compound & system & functional & boron-11 quadrupole coupling constant (QCC) [MHz] & η & spin density integrated over the atom's Voronoi cell [electrons] & l = 0 projected spin population in the atom's PAW sphere [electrons] & p-orbital spin population in the atom's PAW sphere [electrons] \\
\hline
zinc-blende BN & Si-vacancy pair (Si_B–V_B), charge -1, spin 1/2, about Cs symmetry, nucleus: B with 4 N at 1.52 to 1.59 Å, 1.52 Å from the atom with the most spin & HSE06 & 0.48 & 0.38 & -0.007 & -0.004 & -0.014 \\